Simulation summary

| Compound | Case | Functional | Result |
|---|---|---|---|
| isolated neutral Si–Br diatomic system | lowest electronic state found | scalar-relativistic r²SCAN | highest occupied orbital energy (1.1 Å apart) -2.43 eV; highest occupied orbital energy (1.2 Å apart) -2.47 eV; highest occupied orbital energy (1.3 Å apart) -2.58 eV; highest occupied orbital energy (1.4 Å apart) -2.74 eV; highest occupied orbital energy (1.5 Å apart) -2.93 eV; highest occupied orbital energy (1.6 Å apart) -3.14 eV |
| an isolated pair of neutral Ni and W atoms | lowest electronic state found | scalar-relativistic r²SCAN | highest occupied orbital energy (1.4 Å apart) -4.24 eV; highest occupied orbital energy (1.5 Å apart) -4.13 eV; highest occupied orbital energy (1.6 Å apart) -4.07 eV; highest occupied orbital energy (1.8 Å apart) -4.00 eV; highest occupied orbital energy (2 Å apart) -4.00 eV |
| isolated neutral Xe–Os diatomic system | lowest electronic state found | scalar-relativistic r²SCAN | highest occupied orbital energy (1.5 Å apart) -4.80 eV; highest occupied orbital energy (1.6 Å apart) -4.29 eV; highest occupied orbital energy (1.8 Å apart) -4.20 eV; highest occupied orbital energy (2 Å apart) -4.14 eV; highest occupied orbital energy (2.2 Å apart) -4.63 eV; highest occupied orbital energy (2.4 Å apart) -4.47 eV |
| an isolated pair of neutral Li and Ca atoms | lowest electronic state found | scalar-relativistic r²SCAN | highest occupied orbital energy (0.7 Å apart) -2.68 eV; highest occupied orbital energy (0.8 Å apart) -4.02 eV; highest occupied orbital energy (0.9 Å apart) -3.89 eV; highest occupied orbital energy (1 Å apart) -3.78 eV; highest occupied orbital energy (1.1 Å apart) -2.65 eV; highest occupied orbital energy (1.2 Å apart) -2.73 eV |
| isolated neutral K–Mn diatomic system | lowest electronic state found | scalar-relativistic r²SCAN | highest occupied orbital energy (0.2 Å apart) -6.31 eV; highest occupied orbital energy (0.25 Å apart) -6.30 eV; highest occupied orbital energy (0.3 Å apart) -4.89 eV; highest occupied orbital energy (0.35 Å apart) -4.25 eV; highest occupied orbital energy (0.4 Å apart) -4.18 eV; highest occupied orbital energy (0.45 Å apart) -4.21 eV |
| an isolated pair of neutral Ge and Re atoms | lowest electronic state found | scalar-relativistic r²SCAN | highest occupied orbital energy (1.4 Å apart) -4.06 eV; highest occupied orbital energy (1.5 Å apart) -4.11 eV; highest occupied orbital energy (1.6 Å apart) -4.41 eV; highest occupied orbital energy (1.8 Å apart) -4.92 eV; highest occupied orbital energy (2 Å apart) -5.22 eV; highest occupied orbital energy (2.2 Å apart) -5.25 eV |
| an isolated pair of neutral As atoms | lowest electronic state found | scalar-relativistic r²SCAN | highest occupied orbital energy (0.25 Å apart) -2.47 eV; highest occupied orbital energy (0.3 Å apart) -2.52 eV; highest occupied orbital energy (0.35 Å apart) -3.51 eV; highest occupied orbital energy (0.4 Å apart) -5.50 eV; highest occupied orbital energy (0.45 Å apart) -3.87 eV; highest occupied orbital energy (0.5 Å apart) -3.20 eV |
| an isolated pair of neutral Rb and Tl atoms | lowest electronic state found | scalar-relativistic r²SCAN | highest occupied orbital energy (1.4 Å apart) -3.33 eV; highest occupied orbital energy (1.5 Å apart) -3.23 eV; highest occupied orbital energy (1.6 Å apart) -3.12 eV; highest occupied orbital energy (1.8 Å apart) -2.92 eV; highest occupied orbital energy (2 Å apart) -2.77 eV; highest occupied orbital energy (2.2 Å apart) -2.66 eV |
| isolated neutral Si–Te diatomic system | lowest electronic state found | scalar-relativistic r²SCAN | highest occupied orbital energy (2 Å apart) -6.29 eV |
| isolated neutral Cu–Kr diatomic system | lowest electronic state found | scalar-relativistic r²SCAN | highest occupied orbital energy (0.25 Å apart) -2.05 eV; highest occupied orbital energy (0.3 Å apart) -2.79 eV; highest occupied orbital energy (0.35 Å apart) -3.54 eV; highest occupied orbital energy (0.4 Å apart) -4.65 eV; highest occupied orbital energy (0.45 Å apart) -4.95 eV; highest occupied orbital energy (0.5 Å apart) -3.46 eV |
| an isolated pair of neutral Ge and La atoms | lowest electronic state found | scalar-relativistic r²SCAN | highest occupied orbital energy (0.3 Å apart) -2.88 eV; highest occupied orbital energy (0.35 Å apart) -1.95 eV; highest occupied orbital energy (0.4 Å apart) -3.47 eV; highest occupied orbital energy (0.45 Å apart) -3.69 eV; highest occupied orbital energy (0.5 Å apart) -2.92 eV; highest occupied orbital energy (0.6 Å apart) -3.13 eV |
| isolated neutral B–Rb diatomic system | lowest electronic state found | scalar-relativistic r²SCAN | highest occupied orbital energy (0.4 Å apart) -3.03 eV; highest occupied orbital energy (0.45 Å apart) -3.05 eV; highest occupied orbital energy (0.5 Å apart) -3.04 eV; highest occupied orbital energy (0.6 Å apart) -2.86 eV; highest occupied orbital energy (0.7 Å apart) -3.82 eV; highest occupied orbital energy (0.8 Å apart) -4.31 eV |
| isolated neutral As–Ta diatomic system | lowest electronic state found | scalar-relativistic r²SCAN | highest occupied orbital energy (0.35 Å apart) -5.64 eV; highest occupied orbital energy (0.4 Å apart) -5.08 eV; highest occupied orbital energy (0.45 Å apart) -4.95 eV; highest occupied orbital energy (0.5 Å apart) -4.94 eV; highest occupied orbital energy (0.6 Å apart) -5.85 eV; highest occupied orbital energy (0.7 Å apart) -5.37 eV |
| isolated neutral N–Br diatomic system | lowest electronic state found | scalar-relativistic r²SCAN | highest occupied orbital energy (0.125 Å apart) -3.57 eV; highest occupied orbital energy (0.15 Å apart) -3.52 eV; highest occupied orbital energy (0.2 Å apart) -2.81 eV; highest occupied orbital energy (0.25 Å apart) -3.11 eV; highest occupied orbital energy (0.3 Å apart) -3.66 eV; highest occupied orbital energy (0.35 Å apart) -4.09 eV |
| isolated neutral S–Cu diatomic system | lowest electronic state found | scalar-relativistic r²SCAN | highest occupied orbital energy (1.8 Å apart) -5.41 eV |
| an isolated pair of neutral O and Au atoms | lowest electronic state found | scalar-relativistic r²SCAN | highest occupied orbital energy (0.2 Å apart) -3.74 eV; highest occupied orbital energy (0.25 Å apart) -3.51 eV; highest occupied orbital energy (0.3 Å apart) -6.03 eV; highest occupied orbital energy (0.35 Å apart) -6.54 eV; highest occupied orbital energy (0.4 Å apart) -6.31 eV; highest occupied orbital energy (0.45 Å apart) -5.99 eV |